{"formula": "C7H7CuINO", "sg": "P2_12_12_1", "xc": "r²SCAN+rVV10", "mean Bader basin volume (N) [Å³]": 13.7, "mean Bader basin volume (H) [Å³]": 6.2, "mean Bader basin volume (Cu) [Å³]": 14.4, "mean Bader basin volume (C) [Å³]": 10.0, "mean Bader basin volume (O) [Å³]": 18.3, "mean Bader basin volume (I) [Å³]": 43.6}
{"formula": "RuLa6Ge2", "sg": "P-62m", "case": "99Ru Mössbauer parameters", "xc": "r²SCAN", "isomer shift against Ru metal (Ru) [mm/s]": 0.08, "quadrupole coupling (Ru) [mm/s]": 0.14, "field gradient Vzz (Ru) [×10²¹ V/m²]": 1.79, "field gradient's asymmetry (Ru)": 0.00}